DFT results

1. ordered MoS0.5Te1.5 (No. 31), ultrathin sheet, 1 ML: GW (G0W0@HSE06) calculated smallest direct gap 1.986 eV
2. Ba4SiCl4 (C2/m), (110) surface, 13.2 Å film: MS1 calculated smallest direct gap 0.989 eV
3. NaO4I (001) (No. 15), film 5.9 angstroms in thickness: HSE06 calculated smallest direct gap 4.364 eV
4. ZnAlNO (100) (No. 29), film 5.5 angstroms in thickness: HSE06 calculated smallest direct gap 3.323 eV
5. InAsO4 (I41/amd), (100) surface, 10.3 Å film: HSE06 calculated smallest direct gap 3.697 eV
6. YAuO2 (10-10) (No. 194), film 15.3 angstroms in thickness: LDA calculated smallest direct gap 2.704 eV
7. CaTlSCl (No. 160), ultrathin sheet, 1 ML: LDA calculated smallest direct gap 3.128 eV
8. HgZn3STe3 (11-20) (No. 156), film 8.5 angstroms in thickness: BEEF-vdW calculated smallest direct gap 1.412 eV